Calculated properties

Compound & System & Method & Remark & log10(equilibrium coverage) of the molecularly adsorbed species at 250 °C, as a fraction of sites and with reactions neglected \\
\hline
clean (110) facet of W & tetrakis(tert-butoxo)hafnium adsorbed on a full inhibitor layer of butanal (bound by butanal → C4H7O* + ½ H2; 4.0 per nm²), 1.48 nm² cell, gas at 10 Pa & transition-state theory on rev-vdW-DF2//r²SCAN+rVV10 & not checked against measurements; with estimated vibrations & -12.1 \\
hydroxylated m-ZrO$_{2}$($\bar{1}$11) slab carrying 4.5 bridging OH per nm² & tetrakis(dimethylamido)zirconium adsorbed on a full inhibitor layer of (dimethylamino)trimethylsilane (bound by SiMe3(NMe2) + H* → SiC3H9* + C2H7N; 3.0 per nm²), less one molecule per cell,, 1.33 nm² cell, gas at 10 Pa & transition-state theory on HSE06-D3(BJ)//r²SCAN+rVV10 & not checked against measurements; with estimated vibrations & -7.0 \\
amorphous Al$_{2}$O$_{3}$ film surface with an areal OH density of 7.2/nm² & W(CO)6 adsorbed on a full inhibitor layer of (dimethylamino)trimethylsilane (bound by SiMe3(NMe2) + H* → SiC3H9* + C2H7N; 2.7 per nm²), 1.11 nm² cell, gas at 10 Pa & transition-state theory on rev-vdW-DF2//r²SCAN+rVV10 & not checked against measurements; one patch of a glass that a learned potential made; the slab has a lower form; with estimated vibrations & -8.3 \\
chlorinated monoclinic HfO2(-111), with 2.3 terminal Cl and 6.9 bridging Cl per nm² & MoOCl4 adsorbed, 1.31 nm² cell, gas at 10 Pa & transition-state theory on HSE06-D3(BJ)//r²SCAN+rVV10 & not checked against measurements; includes the strain of a crowded layer & -5.6 \\
clean (111) facet of Cu & pyridine adsorbed, 0.88 nm² cell, gas at 10 Pa & transition-state theory on rev-vdW-DF2//r²SCAN+rVV10 & this method missed its lab check on desorption & -5.6 \\
α-cristobalite SiO$_{2}$(101) slab with 4.9 Si-H terminations per nm² of surface & MoOCl4 adsorbed, 1.63 nm² cell, gas at 10 Pa & transition-state theory on optB88-vdW//r²SCAN+rVV10 & not checked against measurements & -7.6 \\
clean (0001) facet of Ru & bis(2,4-dimethylpentadienyl)ruthenium adsorbed, 1.01 nm² cell, gas at 10 Pa & transition-state theory on optB88-vdW//r²SCAN+rVV10 & not checked against measurements; crowded by its periodic images; the adsorbed molecule has a nearly broken bond & 0.0 \\
bare TiSi$_{2}$ (C54) (001) & tricarbonyl(trimethylenemethane)ruthenium adsorbed on a full inhibitor layer of butylphosphonic acid (bound by BuPO3H2 → PC4H10O3* + H*; 3.8 per nm²), less one molecule per cell,, 1.57 nm² cell, gas at 10 Pa & transition-state theory on r²SCAN+rVV10 & not checked against measurements; the slab has a lower form; with estimated vibrations & -7.9 \\